- Ga2O3 with an amorphous structure, Ga atom (bonded to 4 O; 3.69 Å from the defect) at interstitial H (charge +1; as a hydroxyl; nearest metals Ga at 2.4 Å, Ga at 2.5 Å, Ga at 2.5 Å, Ga at 2.7 Å and Ga at 2.8 Å): r2SCAN (remark: such values missed their lab check; a learned potential made the glass; the sign means little, as η is near 1) quadrupole coupling C_Q of ⁷¹Ga -9.2 MHz, field-gradient asymmetry η 0.99
- amorphous InGaZnO_x (In/Ga/Zn molar ratio 2/1/2), Ga atom (bonded to 4 O; 3.71 Å from the defect) at an O vacancy (charge 0; the missing O was bonded to 3 In; nearest metals In at 1.8 Å, In at 1.9 Å, In at 2.5 Å, In at 3.2 Å and Zn at 3.5 Å): HSE06 on r2SCAN geometries (remark: such values missed their lab check; a learned potential made the glass) quadrupole coupling C_Q of ⁷¹Ga -18.9 MHz
- amorphous InGaZnO_x (In/Ga/Zn molar ratio 1/2/1), Ga atom (bonded to 4 O at 1.84 to 1.85 Å), non-defective cell, melt-quench realization 1: HSE06 on r2SCAN geometries (remark: such values missed their lab check; a learned potential made the glass) quadrupole coupling C_Q of ⁷¹Ga 11.2 MHz
- a-InGaZnO4 (low density, 4.75 g/cc), Ga atom (bonded to 4 O; 3.36 Å from the defect) at interstitial H (charge -1; as H on metal; nearest metals Zn at 1.6 Å, In at 2.1 Å, Zn at 2.1 Å, Ga at 3.0 Å and In at 3.2 Å): r2SCAN (remark: such values missed their lab check; a learned potential made the glass; usually not the lowest form at this charge; the sign means little, as η is near 1) quadrupole coupling C_Q of ⁷¹Ga 23.8 MHz, field-gradient asymmetry η 0.92
- amorphous In-Ga oxide (In:Ga = 2:1), Ga atom (bonded to 4 O; 3.25 Å from the defect) at interstitial H (charge -1; as H on metal; nearest metals In at 1.9 Å, In at 2.0 Å, In at 2.4 Å, Ga at 2.7 Å and Ga at 3.2 Å): r2SCAN (remark: such values missed their lab check; a learned potential made the glass; usually not the lowest form at this charge; the sign means little, as η is near 1) quadrupole coupling C_Q of ⁷¹Ga 8.8 MHz, field-gradient asymmetry η 0.94
- amorphous InGaZnO_x (In/Ga/Zn molar ratio 1/1/2), Ga atom (bonded to 4 O; 2.42 Å from the defect) at interstitial H (charge +1; as a hydroxyl; nearest metals Zn at 2.3 Å, Ga at 2.4 Å, Ga at 2.7 Å, Zn at 2.9 Å and Zn at 3.1 Å): r2SCAN (remark: such values missed their lab check; a learned potential made the glass; includes a lasting rearrangement of the glass) quadrupole coupling C_Q of ⁷¹Ga 18.0 MHz, field-gradient asymmetry η 0.69
- amorphous InGaZnO_x (In/Ga/Zn molar ratio 3/1/2), Ga atom (bonded to 4 O; 2.54 Å from the defect) at interstitial H (charge +1; as a hydroxyl; nearest metals Zn at 2.2 Å, Ga at 2.5 Å, In at 2.6 Å, In at 2.9 Å and In at 2.9 Å): LAK on r2SCAN geometries (remark: such values missed their lab check; a learned potential made the glass) quadrupole coupling C_Q of ⁷¹Ga 16.2 MHz
- a-In-Ga-O (cation ratio In:Ga = 1:2), Ga atom (bonded to 6 O; 2.85 Å from the defect) at interstitial H (charge -1; as H on metal; nearest metals Ga at 1.8 Å, In at 1.9 Å, In at 2.7 Å, Ga at 2.9 Å and Ga at 3.4 Å): LAK on r2SCAN geometries (remark: such values missed their lab check; a learned potential made the glass; usually not the lowest form at this charge) quadrupole coupling C_Q of ⁷¹Ga 29.6 MHz
- amorphous In-Ga-Zn oxide (In:Ga:Zn = 2:1:3), Ga atom (bonded to 4 O; 3.57 Å from the defect) at interstitial H (charge -1; as a hydroxyl; nearest metals Zn at 2.4 Å, Zn at 2.5 Å, In at 2.6 Å, In at 2.6 Å and In at 2.7 Å): HSE06 on r2SCAN geometries (remark: such values missed their lab check; a learned potential made the glass; metals trap two of the electrons, and in HSE06 such forms are almost never as stable as charge +1; includes a lasting rearrangement of the glass; the sign means little, as η is near 1) quadrupole coupling C_Q of ⁷¹Ga 17.1 MHz
- amorphous InGaZnO_x (In/Ga/Zn molar ratio 1/3/6), Ga atom (bonded to 4 O; 3.88 Å from the defect) at interstitial H (charge -1; as a hydroxyl; nearest metals Zn at 2.3 Å, Zn at 2.4 Å, Ga at 2.4 Å, Zn at 2.7 Å and Zn at 2.9 Å): LAK on r2SCAN geometries (remark: such values missed their lab check; a learned potential made the glass; metals trap two of the electrons, and in HSE06 such forms are almost never as stable as charge +1) quadrupole coupling C_Q of ⁷¹Ga -11.8 MHz
- a-In-Ga-O (cation ratio In:Ga = 1:5), Ga atom (bonded to 4 O; to 5 O without the defect; 3.12 Å from the defect) at interstitial H (charge -1; as a hydroxyl; nearest metals Ga at 2.5 Å, In at 2.6 Å, Ga at 2.7 Å, Ga at 3.0 Å and Ga at 3.1 Å): HSE06 on r2SCAN geometries (remark: such values missed their lab check; a learned potential made the glass; metals trap two of the electrons, and in HSE06 such forms are almost never as stable as charge +1; the sign means little, as η is near 1) quadrupole coupling C_Q of ⁷¹Ga -25.9 MHz
- a-In-Ga-O (cation ratio In:Ga = 3:1), Ga atom (bonded to 4 O; 3.96 Å from the defect) at interstitial H (charge +1; as a hydroxyl; nearest metals In at 2.5 Å, In at 2.7 Å, In at 2.7 Å, In at 2.9 Å and In at 3.0 Å): r2SCAN (remark: such values missed their lab check; a learned potential made the glass; includes a lasting rearrangement of the glass) quadrupole coupling C_Q of ⁷¹Ga 31.0 MHz, field-gradient asymmetry η 0.57